Calculated properties

ωB97M-V//r2SCAN+rVV10 run on amorphous SiO2 with 4.1 OH per nm², reaction O-H* + HfCp(NMe2)3 → O-Hf(C5H5)(NMe2)2* + HNMe2 (HfCp(NMe2)3 = (cyclopentadienyl)tris(dimethylamido)hafnium) at a full inhibitor layer of bis(dimethylamino)dimethylsilane (bound by SiMe2(NMe2)2 + H* → SiC4H12N* + C2H7N; 2.1 per nm²), less one molecule per cell,, 1.45 nm² cell (remark: not checked against measurements; one patch of a glass that a learned potential made; the reference layer relaxed to a lower form; the slab has a lower form) finished: ΔE‡ relative to the separated reactants = -0.83 eV, transition-state energy relative to the adsorbed state = 0.15 eV, shift of the transition-state energy by the inhibitor, inhibited less uninhibited surface, each at its best site = 0.88 eV, E(adsorbed products) − E(separated reactants) = -2.19 eV, ΔE_rxn (separated reactants → separated products) = -1.58 eV